DFT results

Hg2Cd2SeSTe2 (Pmm2), -0.5% biaxial strain in the (001) plane / PET-OMat-S+D3(BJ) (machine-learned potential) / strain energy per atom: 0.192 meV/atom / mean in-plane stress σ_∥ (positive = tensile): -0.193 GPa
Ni3Co3Fe2 (No. 99), +1.5% biaxial strain parallel to (110) / MACE-MPA-0 (machine-learned potential) / strain energy per atom: 5.323 meV/atom / mean in-plane stress σ_∥ (positive = tensile): 4.969 GPa